First-principles data

Compound  Case  Theory  Remark  Activation barrier from the separately adsorbed reactants [eV]
the reaction Mo(acac)* + O* → Mo* + CH3C(O)2CHC(CH3)O* on Mo(321)  acac: acetylacetonate  optB88-vdW//rev-vdW-DF2  the same calculation in rev-vdW-DF2 missed its lab check; the barrier may be too low, as DFT didn't follow the whole path  2.68
reaction SiN(CH3)2* + H* → HN(CH3)2* + Si* on Si/Ti-terminated C54-TiSi2(131) (axes a < b < c)  -  r2SCAN+rVV10//rev-vdW-DF2  the same calculation in rev-vdW-DF2 missed its lab check  1.19